At the ωB97X-D3(BJ) level, the protolytic elimination of HN(CH3)2 from SiH3N(CH3)2 + H2O2 to form SiH3OOH in the gas phase shows a ΔS‡ (298 K, 1 bar, singlet path, vs. separated reactants) of -165.9 J/(mol K) and a ZPE(TS) − ΣZPE(isolated reactants) for the singlet path of -1.0 kJ mol⁻¹.